{"compound": "Ir2MgSc8", "space_group": "C2/m, #12", "system": "193Ir Mössbauer parameters", "method": "r²SCAN", "quadrupole splitting (Ir) [mm/s]": -4.82, "field gradient Vzz (Ir) [×10²¹ V/m²]": -31.2, "field gradient's asymmetry (Ir)": 0.07}
{"compound": "Au2Ba5Ir", "space_group": "C2/c, #15", "system": "193Ir Mössbauer parameters", "method": "r²SCAN", "quadrupole splitting (Ir) [mm/s]": 0.86, "field gradient Vzz (Ir) [×10²¹ V/m²]": 5.45, "field gradient's asymmetry (Ir)": 0.40}
{"compound": "Sr2Cu3AuGe4", "space_group": "P-4m2", "system": "197Au Mössbauer spectrum", "method": "r²SCAN", "quadrupole splitting (Au) [mm/s]": -0.13, "field gradient Vzz (Au) [×10²¹ V/m²]": -1.21, "field gradient's asymmetry (Au)": 0.00}
{"compound": "Au2CaO8Sr4", "space_group": "I4/mmm, #139", "system": "197Au Mössbauer parameters", "method": "r²SCAN", "quadrupole splitting (Au) [mm/s]": 1.96, "field gradient Vzz (Au) [×10²¹ V/m²]": 18.5, "field gradient's asymmetry (Au)": 0.00}
{"compound": "AuCu2Pd5", "space_group": "I4/mmm, #139", "system": "197Au Mössbauer parameters", "method": "r²SCAN", "quadrupole splitting (Au) [mm/s]": -0.48, "field gradient Vzz (Au) [×10²¹ V/m²]": -4.57, "field gradient's asymmetry (Au)": 0.00}
{"compound": "IrRh5Zr4", "space_group": "C2/m, #12", "system": "193Ir Mössbauer parameters", "method": "r²SCAN", "quadrupole splitting (Ir) [mm/s]": 4.20, "field gradient Vzz (Ir) [×10²¹ V/m²]": 23.7, "field gradient's asymmetry (Ir)": 0.99}
{"compound": "AuKO", "space_group": "I4/mmm, #139", "system": "197Au Mössbauer parameters", "method": "r²SCAN", "quadrupole splitting (Au) [mm/s]": -4.51, "field gradient Vzz (Au) [×10²¹ V/m²]": -42.4, "field gradient's asymmetry (Au)": 0.16}
{"compound": "IrPdSi2Sr", "space_group": "I-4m2, #119", "system": "193Ir Mössbauer parameters", "method": "r²SCAN", "quadrupole splitting (Ir) [mm/s]": -1.80, "field gradient Vzz (Ir) [×10²¹ V/m²]": -11.7, "field gradient's asymmetry (Ir)": 0.00}
{"compound": "In3Ir2Mg3Pt", "space_group": "P-62m, #189", "system": "193Ir Mössbauer parameters", "method": "r²SCAN", "quadrupole splitting (Ir) [mm/s]": 1.19, "field gradient Vzz (Ir) [×10²¹ V/m²]": 7.71, "field gradient's asymmetry (Ir)": 0.00}
{"compound": "NiAu2Sb6", "space_group": "P-31m", "system": "197Au Mössbauer spectrum", "method": "r²SCAN+rVV10", "quadrupole splitting (Au) [mm/s]": -0.41, "field gradient Vzz (Au) [×10²¹ V/m²]": -3.90, "field gradient's asymmetry (Au)": 0.00}
{"compound": "Hf2ZrIr2In3", "space_group": "Amm2", "system": "193Ir Mössbauer spectrum", "method": "r²SCAN", "quadrupole splitting (Ir) [mm/s]": 3.63, "field gradient Vzz (Ir) [×10²¹ V/m²]": 23.5, "field gradient's asymmetry (Ir)": 0.06}
{"compound": "Au2CuMg3", "space_group": "Cmmm, #65", "system": "197Au Mössbauer parameters", "method": "r²SCAN", "quadrupole splitting (Au) [mm/s]": 0.33, "field gradient Vzz (Au) [×10²¹ V/m²]": 3.14, "field gradient's asymmetry (Au)": 0.01}